a-Ga₂O₃, O atom (bonded to 3 Ga at 1.79 to 1.98 Å), defect-free, quenched sample 6 by r²SCAN with semicore states (remark: such values missed their lab check; a learned potential made the glass) => oxygen-17 quadrupolar coupling C_Q 5.10 MHz
indium zinc oxide (amorphous, 2 In per 1 Zn), O atom (bonded to 2 In and 2 Zn; 2.50 Å from the defect) at an O vacancy with one H 4.4 Å away (charge -1; as H on metal; the missing O was bonded to 2 In and 2 Zn; the metals nearest to the vacant site are In at 1.8 Å, In at 2.0 Å, Zn at 2.2 Å, Zn at 3.2 Å and In at 3.5 Å) by HSE06 on r²SCAN geometries (remark: such values missed their lab check; a learned potential made the glass; the structure isn't a minimum in HSE06; it may ionize in a larger cell; metals trap two of the electrons, and in HSE06 such forms are almost never as stable as charge +1) => oxygen-17 quadrupolar coupling C_Q 2.03 MHz
gallium zinc oxide (amorphous, 1 Ga per 2 Zn), O atom (bonded to 2 Ga and 2 Zn at 1.84 to 2.30 Å), defect-free, quenched sample 6 by r²SCAN with semicore states (remark: such values missed their lab check; a learned potential made the glass) => oxygen-17 quadrupolar coupling C_Q 2.98 MHz
amorphous In-Ga-Zn oxide (In:Ga:Zn = 3:1:1), O atom (bonded to 3 In and 1 Zn; 2.51 Å from the defect) at an O vacancy holding one H (charge -1; as H on metal; the missing O was bonded to 3 In and 1 Zn; nearest metals In at 2.0 Å, Zn at 2.2 Å, In at 2.3 Å, In at 2.3 Å and Ga at 3.0 Å) by r2SCAN (remark: such values missed their lab check; a learned potential made the glass; it may ionize in a larger cell; metals trap two of the electrons, and in HSE06 such forms are almost never as stable as charge +1; includes a lasting rearrangement of the glass) => oxygen-17 quadrupolar coupling C_Q -2.76 MHz, asymmetry ηQ of the quadrupole coupling tensor 0.78
amorphous In-Ga-Zn-O (In:Ga:Zn = 2:1:2), O atom (bonded to 2 In and 2 Zn; 3.61 Å from the defect) at an O vacancy holding two H (charge +2; as one H on metal and a hydroxyl; the missing O was bonded to 1 In, 1 Ga and 1 Zn; nearest metals Ga at 1.7 Å, In at 2.3 Å, Zn at 2.4 Å, In at 3.3 Å and Zn at 3.4 Å) by HSE06 on r²SCAN geometries (remark: such values missed their lab check; a learned potential made the glass) => oxygen-17 quadrupolar coupling C_Q -1.89 MHz
amorphous In-Ga-Zn-O (In:Ga:Zn = 1:2:1), O atom (bonded to 2 In and 1 Zn; 3.03 Å from the defect) at an O vacancy (charge +2; the missing O was bonded to 2 In, 1 Ga and 1 Zn; nearest metals In at 2.3 Å, In at 2.5 Å, Ga at 2.5 Å, Zn at 2.5 Å and In at 3.3 Å) by r2SCAN (remark: such values missed their lab check; a learned potential made the glass) => oxygen-17 quadrupolar coupling C_Q 5.16 MHz, asymmetry ηQ of the quadrupole coupling tensor 0.45
gallium zinc oxide (amorphous, 5 Ga per 1 Zn), O atom (bonded to 3 Ga; 3.70 Å from the defect) at an O vacancy with one H 3.9 Å away (charge +1; as H on metal; the missing O was bonded to 3 Ga; the metals nearest to the vacant site are Ga at 1.8 Å, Ga at 2.1 Å, Ga at 2.4 Å, Ga at 2.9 Å and Ga at 3.2 Å) by r2SCAN (remark: such values missed their lab check; a learned potential made the glass) => oxygen-17 quadrupolar coupling C_Q 6.33 MHz, asymmetry ηQ of the quadrupole coupling tensor 0.06
amorphous In-Ga-Zn-O (In:Ga:Zn = 4:1:1), O atom (bonded to 4 In; 2.98 Å from the defect) at an O vacancy (charge 0; the missing O was bonded to 4 In; nearest metals In at 1.8 Å, In at 2.0 Å, In at 2.4 Å, In at 2.7 Å and In at 3.6 Å) by r2SCAN (remark: such values missed their lab check; a learned potential made the glass; it may ionize in a larger cell) => oxygen-17 quadrupolar coupling C_Q -1.84 MHz, asymmetry ηQ of the quadrupole coupling tensor 0.79
underdense amorphous InGaZnO₄ of density 4.75 g/cm³, O atom (bonded to 1 In, 1 Ga and 2 Zn; 2.54 Å from the defect) at an O vacancy (charge +2; the missing O was bonded to 1 In, 1 Ga and 2 Zn; nearest metals Zn at 1.9 Å, Ga at 2.2 Å, In at 2.6 Å, Zn at 2.7 Å and Zn at 3.0 Å) by LAK on r²SCAN geometries (remark: such values missed their lab check; a learned potential made the glass; includes a lasting rearrangement of the glass; the sign means little, as η is near 1) => oxygen-17 quadrupolar coupling C_Q 1.02 MHz
a-In₂O₃, O atom (bonded to 3 In at 2.03 to 2.15 Å) (the higher in coupling of 2 such), defect-free, quenched sample 7 by r²SCAN with semicore states (remark: such values missed their lab check; a learned potential made the glass) => oxygen-17 quadrupolar coupling C_Q 4.35 MHz
indium zinc oxide (amorphous, 1 In per 3 Zn), O atom (bonded to 2 In and 2 Zn; 3.44 Å from the defect) at interstitial H (charge +1; as a hydroxyl; nearest metals Zn at 2.3 Å, Zn at 2.5 Å, In at 2.8 Å, In at 2.8 Å and In at 3.0 Å) by HSE06 on r²SCAN geometries (remark: such values missed their lab check; a learned potential made the glass; includes a lasting rearrangement of the glass; the sign means little, as η is near 1) => oxygen-17 quadrupolar coupling C_Q -1.39 MHz
gallium zinc oxide (amorphous, 2 Ga per 1 Zn), O atom (bonded to 3 Ga; 4.00 Å from the defect) at an O vacancy holding one H (charge +1; as H on metal; the missing O was bonded to 3 Ga; nearest metals Ga at 1.8 Å, Ga at 1.9 Å, Ga at 2.8 Å, Ga at 3.5 Å and Ga at 3.7 Å) by HSE06 on r²SCAN geometries (remark: such values missed their lab check; a learned potential made the glass; includes a lasting rearrangement of the glass) => oxygen-17 quadrupolar coupling C_Q 5.79 MHz
amorphous Ga-Zn oxide (Ga:Zn = 1:1), O atom (bonded to 1 Ga and 3 Zn; to 1 Ga and 2 Zn without the defect; 2.91 Å from the defect) at interstitial H (charge -1; as H on metal; nearest metals Zn at 1.6 Å, Zn at 1.8 Å, Ga at 3.1 Å, Ga at 3.2 Å and Zn at 3.3 Å) by r2SCAN (remark: such values missed their lab check; a learned potential made the glass; usually not the lowest form at this charge) => oxygen-17 quadrupolar coupling C_Q -1.70 MHz, asymmetry ηQ of the quadrupole coupling tensor 0.40
indium gallium oxide (amorphous, 1 In per 5 Ga), O atom (neighbours Ga at 1.83 Å (which has 4 O), Ga at 1.89 Å (4 O), Ga at 2.14 Å (5 O); 1.45 Å from the defect) at an O vacancy (charge +2; the missing O was bonded to 1 In and 2 Ga; nearest metals Ga at 1.7 Å, Ga at 2.3 Å, In at 2.5 Å, Ga at 3.0 Å and Ga at 3.2 Å) by r2SCAN (remark: such values missed their lab check; a learned potential made the glass) => oxygen-17 quadrupolar coupling C_Q 5.85 MHz, asymmetry ηQ of the quadrupole coupling tensor 0.76
amorphous In-Ga-Zn oxide (In:Ga:Zn = 3:2:1), O atom (bonded to 2 In and 1 Ga at 1.84 to 2.11 Å), defect-free, quenched sample 6 by LAK on r²SCAN geometries (remark: such values missed their lab check; a learned potential made the glass) => oxygen-17 quadrupolar coupling C_Q 5.48 MHz
amorphous In-Ga oxide (In:Ga = 2:1), O atom (bonded to 3 In and 1 Ga at 1.94 to 2.31 Å), defect-free, quenched sample 8 by LAK on r²SCAN geometries (remark: such values missed their lab check; a learned potential made the glass) => oxygen-17 quadrupolar coupling C_Q 2.59 MHz
amorphous In-Ga-Zn-O (In:Ga:Zn = 2:1:1), O atom (bonded to 3 In at 2.12 to 2.20 Å), defect-free, quenched sample 8 by r²SCAN with semicore states (remark: such values missed their lab check; a learned potential made the glass) => oxygen-17 quadrupolar coupling C_Q 4.81 MHz
amorphous In-Ga-Zn-O (In:Ga:Zn = 1:3:2), O atom (bonded to 3 Ga at 1.83 to 1.96 Å), defect-free, quenched sample 8 by r²SCAN with semicore states (remark: such values missed their lab check; a learned potential made the glass) => oxygen-17 quadrupolar coupling C_Q -3.55 MHz
indium gallium oxide (amorphous, 1 In per 1 Ga), O atom (neighbours Ga at 1.82 Å (which has 4 O), Ga at 1.84 Å (4 O), In at 2.24 Å (6 O); 1.98 Å from the defect) at an O vacancy (charge +2; the missing O was bonded to 1 In and 2 Ga; nearest metals Ga at 2.2 Å, Ga at 2.3 Å, In at 2.5 Å, Ga at 2.8 Å and Ga at 3.6 Å) by HSE06 on r²SCAN geometries (remark: such values missed their lab check; a learned potential made the glass; the sign means little, as η is near 1) => oxygen-17 quadrupolar coupling C_Q 4.88 MHz, asymmetry ηQ of the quadrupole coupling tensor 0.97
amorphous In-Zn oxide (In:Zn = 1:5), O atom (bonded to 2 In and 2 Zn at 1.90 to 2.24 Å), defect-free, quenched sample 5 by r²SCAN with semicore states (remark: such values missed their lab check; a learned potential made the glass) => oxygen-17 quadrupolar coupling C_Q 2.65 MHz
amorphous In-Zn oxide (In:Zn = 5:1), O atom (bonded to 4 In; 2.98 Å from the defect) at an O vacancy holding one H (charge -1; as H on metal; the missing O was bonded to 4 In; nearest metals In at 2.0 Å, In at 2.2 Å, In at 2.3 Å, In at 2.4 Å and Zn at 3.3 Å) by r2SCAN (remark: such values missed their lab check; a learned potential made the glass; it may ionize in a larger cell; metals trap two of the electrons, and in HSE06 such forms are almost never as stable as charge +1) => oxygen-17 quadrupolar coupling C_Q -3.19 MHz, asymmetry ηQ of the quadrupole coupling tensor 0.13
indium gallium oxide (amorphous, 1 In per 2 Ga), O atom (bonded to 3 In and 1 Ga; to 2 In and 1 Ga without the defect; 2.60 Å from the defect) at interstitial H (charge -1; as H on metal; nearest metals In at 1.9 Å, In at 2.0 Å, Ga at 3.2 Å, Ga at 3.2 Å and In at 3.5 Å) by r2SCAN (remark: such values missed their lab check; a learned potential made the glass; usually not the lowest form at this charge; includes a lasting rearrangement of the glass) => oxygen-17 quadrupolar coupling C_Q 1.98 MHz, asymmetry ηQ of the quadrupole coupling tensor 0.31
amorphous In-Ga-Zn-O (In:Ga:Zn = 2:1:3), O atom (bonded to 3 Zn; 3.56 Å from the defect) at interstitial H (charge +1; as a hydroxyl; nearest metals Zn at 2.2 Å, Zn at 2.4 Å, Zn at 2.4 Å, Zn at 2.5 Å and Zn at 3.2 Å) by HSE06 on r²SCAN geometries (remark: such values missed their lab check; a learned potential made the glass; includes a lasting rearrangement of the glass) => oxygen-17 quadrupolar coupling C_Q 4.82 MHz
amorphous In-Ga-Zn-O (In:Ga:Zn = 2:3:1), O atom (bonded to 2 In and 1 Ga; 2.81 Å from the defect) at an O vacancy holding two H (charge +2; as one H on metal and a hydroxyl; the missing O was bonded to 1 In, 2 Ga and 1 Zn; nearest metals Ga at 1.8 Å, Ga at 2.3 Å, In at 2.4 Å, Zn at 2.8 Å and Ga at 3.4 Å) by HSE06 on r²SCAN geometries (remark: such values missed their lab check; a learned potential made the glass) => oxygen-17 quadrupolar coupling C_Q 3.91 MHz
indium zinc oxide (amorphous, 1 In per 2 Zn), O atom (bonded to 1 In and 2 Zn at 1.90 to 2.07 Å), defect-free, quenched sample 6 by r²SCAN with semicore states (remark: such values missed their lab check; a learned potential made the glass) => oxygen-17 quadrupolar coupling C_Q 5.33 MHz
amorphous In-Ga-Zn-O (In:Ga:Zn = 1:3:6), O atom (bonded to 1 In, 1 Ga and 1 Zn at 1.82 to 2.06 Å) (the highest in coupling of 3 such), defect-free, quenched sample 7 by LAK on r²SCAN geometries (remark: such values missed their lab check; a learned potential made the glass) => oxygen-17 quadrupolar coupling C_Q 5.18 MHz
amorphous In-Ga-Zn-O (In:Ga:Zn = 3:1:2), O atom (bonded to 3 In and 1 Ga; 3.20 Å from the defect) at an O vacancy with one H 2.8 Å away (charge -1; as H on metal; the missing O was bonded to 2 In, 1 Ga and 1 Zn; the metals nearest to the vacant site are In at 1.5 Å, In at 2.1 Å, Zn at 2.2 Å, Ga at 2.2 Å and Ga at 3.4 Å) by HSE06 on r²SCAN geometries (remark: such values missed their lab check; a learned potential made the glass; metals trap two of the electrons, and in HSE06 such forms are almost never as stable as charge +1) => oxygen-17 quadrupolar coupling C_Q -2.90 MHz
amorphous Ga-Zn oxide (Ga:Zn = 1:5), O atom (bonded to 3 Zn; 3.28 Å from the defect) at interstitial H (charge +1; as a hydroxyl; nearest metals Ga at 2.4 Å, Zn at 2.4 Å, Zn at 2.5 Å, Ga at 2.6 Å and Zn at 2.7 Å) by r2SCAN (remark: such values missed their lab check; a learned potential made the glass) => oxygen-17 quadrupolar coupling C_Q 3.44 MHz, asymmetry ηQ of the quadrupole coupling tensor 0.09
amorphous In-Ga-Zn-O (In:Ga:Zn = 10:1:1), O atom (bonded to 3 In and 1 Zn; 3.85 Å from the defect) at interstitial H (charge -1; as a hydroxyl; nearest metals Zn at 2.5 Å, In at 2.6 Å, In at 2.8 Å, In at 2.9 Å and In at 3.3 Å) by r2SCAN (remark: such values missed their lab check; a learned potential made the glass; it may ionize in a larger cell; metals trap two of the electrons, and in HSE06 such forms are almost never as stable as charge +1) => oxygen-17 quadrupolar coupling C_Q 4.18 MHz, asymmetry ηQ of the quadrupole coupling tensor 0.33
indium gallium oxide (amorphous, 3 In per 1 Ga), O atom (bonded to 3 In and 1 Ga; to 2 In and 1 Ga without the defect; 3.97 Å from the defect) at interstitial H (charge -1; as H on metal; nearest metals In at 1.8 Å, Ga at 2.1 Å, In at 2.7 Å, In at 2.9 Å and In at 3.3 Å) by HSE06 on r²SCAN geometries (remark: such values missed their lab check; a learned potential made the glass; usually not the lowest form at this charge) => oxygen-17 quadrupolar coupling C_Q 3.56 MHz
amorphous In-Ga-Zn-O (In:Ga:Zn = 5:1:6), O atom (bonded to 1 Ga and 3 Zn; 3.68 Å from the defect) at an O vacancy (charge 0; the missing O was bonded to 2 In and 2 Zn; nearest metals In at 1.8 Å, In at 1.9 Å, Zn at 2.0 Å, Zn at 2.6 Å and Ga at 3.7 Å) by LAK on r²SCAN geometries (remark: such values missed their lab check; a learned potential made the glass) => oxygen-17 quadrupolar coupling C_Q -1.67 MHz
amorphous In-Ga-Zn-O (In:Ga:Zn = 1:1:4), O atom (bonded to 1 In, 1 Ga and 1 Zn; 3.24 Å from the defect) at interstitial H (charge -1; as H on metal; nearest metals Zn at 1.6 Å, Zn at 1.8 Å, Zn at 2.7 Å, Zn at 3.0 Å and Ga at 3.1 Å) by HSE06 on r²SCAN geometries (remark: such values missed their lab check; a learned potential made the glass; usually not the lowest form at this charge) => oxygen-17 quadrupolar coupling C_Q 5.00 MHz